Pd6 Sb1 Te2 (space group I4mm) by hybrid DFT (HSE06) → V/N 19.0 Å³ per atom
SbGa3N4 (space group Cm) by DFT (r2SCAN) → V/N 15.6 Å³ per atom